DFT results

H_i near the interface between amorphous SiO$_2$ and β-Ga$_2$O$_3$(-201), 5.2 Å into the β-Ga2O3 from interface 1, bonded to 1 O at charge +1, bonded to 1 Ga at charge -1 / HSE06 (remark: one site in one model; one charge is only metastable; the H stays a proton, with its electrons on the stack's own atoms; its depth differs with its charge; this method missed its lab check) / transition level above valence band of β-Ga2O3 (+1/0) 4.96 eV / transition level below conduction band of β-Ga2O3 (+1/0) -0.76 eV / transition level above valence band of amorphous SiO2 (+1/0) 5.78 eV / transition level below conduction band of amorphous SiO2 (+1/0) 1.69 eV
Ga vacancy near the interface of amorphous Al2O3 on β-Ga2O3(-201), 2.3 Å from interface 1 on the β-Ga$_2$O$_3$ side / HISS (remark: one site in one model; the same calculation in HSE06 missed its lab check) / transition level above valence band of β-Ga2O3 (-1/-2) 2.62 eV / transition level above valence band of β-Ga2O3 (-2/-3) 2.98 eV